Computed values

Compound  System  Theory  Remark  Binding energy (positive if bound) relative to 2 separate atoms of interstitial F 5.4 Å into the amorphous InGa3Zn2O8, Fermi level at the VBM of amorphous InGa3Zn2O8 [eV]  Energy gained by binding 2 separate interstitial F atoms from 5.4 Å into a-InGa3Zn2O8 (positive if bound), EF at the middle of the a-InGa3Zn2O8 band gap [eV]  Binding energy of 2 F atoms relative to separate interstitials 5.4 Å into amorphous InGa3Zn2O8 (positive if bound), Fermi level at the amorphous InGa3Zn2O8 conduction-band edge [eV]
oxygen vacancy with 2 incorporated fluorine atoms near the interface of amorphous HfO2 on amorphous InGa3Zn2O8  0.7 Å into the amorphous InGa3Zn2O8 from interface 1  HSE06  one site in one model; a nearby site is lower; a lower state of another sort isn't counted; a lower structure may be missing; not checked against measurements  -4.84  0.88  1.96